DD-r2SCANH gives YCuSe2 in C2/m a theoretical band gap of 2.1 eV.
DD-r2SCANH gives Cs2ZrSe3 in Cmcm a theoretical band gap of 3.1 eV.
HSE03 predicts that Ta2CSe2 in R-3m has a theoretical band gap of 0.0 eV.
rVV10 gives PtTeF2 in P2_1/m a volume of 18 Å³ per atom.